Simulation summary

compound, system, theory, remark, "Ti 2p3/2 core-level binding energy (CLBE, from the surface's pre-adsorption vacuum level, aligned to one measured peak) [eV]"
"hydroxylated anatase TiO2(001), with 4.7 terminal OH per nm²", "surface Ti atom (bonded to 6 O; 1.5 Å below the adsorbate-free surface's top heavy atom) beside reacted NF3 (split into NO (with O from the slab, with no bond to the surface) and 3 × F (on Ti)), coverage 0.78 per nm²", HSE06 ΔSCF on r2SCAN+rVV10 geometries, "its lab check passed, but had no case like this; the real surface's full reconstruction is left out; its calibration, in a metal, may not carry over; other products may be lower; less sure for a transition metal in a compound", 463.72